DFT results

According to DFT-r2SCAN, the point defect Si_Ga (site 1 of 3) in ordered Ga0.5Al0.5N (space group Cm) (on 1 of 9 sublattice sites) has a lattice constant a of 11.56 Å, a b-axis length of 3.143 Å, a unit-cell parameter c of 7.450 Å, an average distance from the dopant site to its 4 nearest neighbors of 1.774 Å and a relative variation of the volume per atom of 0.011 %.
According to DFT-PBEsol, the (100) face of Rb2SiBrI5 (space group I4mm) (7.9 Å slab) has an electron affinity (EA) of 5.00 eV.
According to PET-OMAD-S (machine-learned potential), the (11-20) face of dicalcium nitride (Ca2N) (space group R-3m) (7.1 Å slab) has a γ_surf of 0.62 J/m2.
According to GW (G0W0 from PBE), B4P3N (space group P-43m) has a calculated energy gap of 1.36 eV.
According to DFT-PBE, Ru3HgC (space group R-3m) has an average volume per atom of 13.8 Å^3/atom.
According to DFT-r2SCAN, Ag substituting for Ni (next to 4 Fe, 4 Mn and 4 Ni) in Mn2Fe3Ni7 (space group Fmmm) (7.14% Ag) has a lattice constant a of 5.238 Å, a b-axis length of 6.874 Å, a unit-cell parameter c of 15.75 Å, an average distance from the dopant site to its 12 nearest neighbors of 2.632 Å and a relative variation of the volume per atom of 2.741 %.
According to PET-OMat-S (machine-learned potential), a neutral Si vacancy (next to 4 Si) in GeSi3 (space group P3m1) (72-atom cell, Si-rich) has a defect formation energy of 2.75 eV.
According to DFT-PBE, the point defect Vac_As (q = 0) in ordered NbAs0.25P0.75 (space group C2) (periodic cell with 32 atoms) has an electronic DOS in a window of about ±0.4 eV centered on the Fermi energy of 0.410 states/eV per atom.